Computed values

HSE06@PBE gives Ga2AlP3 (space group I-4m2, No. 119) a calculated minimum direct band gap of 2.496 eV.